First-principles data

MgPdPtCu [Pmmm] by r2SCAN => elastic stiffness constant C11 161 GPa, elastic stiffness constant C12 146 GPa, elastic stiffness constant C13 145 GPa, elastic stiffness constant C22 217 GPa, elastic stiffness constant C23 104 GPa, elastic stiffness constant C33 219 GPa
Sc4PtAu3 [Pmmm] by r2SCAN => elastic stiffness constant C11 164 GPa, elastic stiffness constant C12 103 GPa, elastic stiffness constant C13 105 GPa, elastic stiffness constant C22 187 GPa, elastic stiffness constant C23 79.6 GPa, elastic stiffness constant C33 187 GPa
CaZnZr2N4 [Cmcm] by r2SCAN => elastic stiffness constant C44 85.0 GPa, elastic stiffness constant C55 103 GPa, elastic stiffness constant C66 73.8 GPa
Ca2PtCu [P2_1/m] by r2SCAN => elastic stiffness constant C46 -0.3 GPa
C18H18N4O8S2Zn [P-1] by r²SCAN+rVV10 => elastic stiffness constant C44 6.5 GPa, elastic stiffness constant C55 16.0 GPa, elastic stiffness constant C66 4.6 GPa, elastic stiffness constant C14 2.4 GPa, elastic stiffness constant C15 0.0 GPa, elastic stiffness constant C16 3.9 GPa
K2TiP2 [Ibam] by r²SCAN+rVV10 => elastic stiffness constant C11 39.0 GPa, elastic stiffness constant C12 22.5 GPa, elastic stiffness constant C13 15.1 GPa, elastic stiffness constant C22 48.3 GPa, elastic stiffness constant C23 9.7 GPa, elastic stiffness constant C33 83.8 GPa
Cs2AlP3O10 [P2_1/c] by r2SCAN => elastic stiffness constant C11 46.3 GPa, elastic stiffness constant C12 21.2 GPa, elastic stiffness constant C13 16.3 GPa, elastic stiffness constant C22 40.7 GPa, elastic stiffness constant C23 24.4 GPa, elastic stiffness constant C33 89.8 GPa
Sr6Co4O13 [C2/m] by r²SCAN+U => elastic stiffness constant C46 -16.0 GPa